Within PET-MAD-S 1.6 (machine-learned potential), beta-Si3N4 [P63/m] (at 4 GPa, started as P63/m) is found to have a relative enthalpy ΔH vs. the I-43d polymorph of -72.75 meV per atom.